Calculated properties

| formula | symmetry | case | functional | result |
|---|---|---|---|---|
| GaAl2N3 | I4/mmm | +1% uniaxial strain along [100] | revTPSS | mean electron effective mass 0.45 m_e |
| TiMoAl2 | I4/mmm | - | DFT-PBE | density of states within about 0.2 eV of the Fermi level 0.609 states/eV per atom; mean Fermi velocity 4.468 10⁵ m/s |